Calculated properties

the GeRu3O8 (100) surface (space group Pmmm, No. 47) was studied in r2SCAN, where its surface energy equals 1.3 J/m2.

nickel dioxide (NiO2) (space group Pnnm, No. 58) was studied in r2SCAN, where its density equals 5.89 g/cm³, its cohesive energy equals 4.23 eV/atom and its states at Fermi level equals 0.21 per eV per atom.

Within r2SCAN, the (001) surface of Al2O3 (space group Pnma) is found to have an ionization energy of 7.2 eV.

Within HSE06, Cs2TlCuGeTe4 (space group P212121) is found to have a calculated least direct gap of 1.25 eV and a calculated band gap with spin-orbit coupling of 1.02 eV.

Te8S (space group C2, No. 5) (temperature: 600, bands: hse06, carriers: holes, doping: 19) was studied in r2SCAN's bands fitted to HSE06's (with spin-orbit coupling), where its band gap of the bands used, in HSE06 with spin-orbit coupling equals 0.91 eV.

Within r2SCAN, ordered Mg0.2Hg0.8S (space group I-4m2, No. 119) is found to have an electronic permittivity of 8.32.

HfIr3H (space group Pm-3m) was studied in r2SCAN, where its bulk modulus equals 297 GPa.

Bi12WMo3Te2O36 (space group P1, No. 1) was studied in r2SCAN, at 0 K, by one route, where its spontaneous polarisation equals 55.8 μC/cm².

digallium pentatelluride (Ga2Te5) (space group Cmc2_1, No. 36) was studied in r2SCAN+rVV10, where its net magnetic moment equals 0.0 μB/atom.

Within HSE06, K2Cd2W2Te4Br3Cl3 (space group P-3, No. 147) is found to have a calculated band gap of 1.4 eV.

Experimentally, HgGa2S4 (I-4) has a density of 5 g/cm³ (defect chalcopyrite). defect chalcopyrite mercury thiogallate was studied in r2SCAN+rVV10, where its density equals 4.96 g/cm³, its energy above competing phases equals -26 meV/atom and its cohesive energy equals 3.41 eV/atom.

In experiments on (SF3)(BF4) (phase not stated), the formation enthalpy is -2025 kJ/mol (298 K). Within r2SCANh, trifluorosulfonium tetrafluoroborate ((SF3)(BF4)) (space group I-42m, No. 121) is found to have a formation energy of -2.4 eV/atom.

HfSi2N4 (space group R-3m) was studied in HSE06+D3, where its volume equals 10 Å³/atom.

ThFeCo3Sn3Sb9 (space group R3, No. 146) was studied in r2SCAN+rVV10, where its net magnetic moment equals 0.0 μB/atom.

MnFe2TiO6 (space group R-3, No. 148) was studied in r2SCAN+U, where its calculated Kane energy of the transition across the least direct gap equals 0.00 eV, its calculated height of the onset of absorption above the band gap equals 0.07 eV, its birefringence at 589 nm equals 0.410 and its refractive index at 589 nm equals 3.32.

Within PBEsol, Ta4GeSi7 (space group C2) is found to have a calculated band gap of 0.0 eV.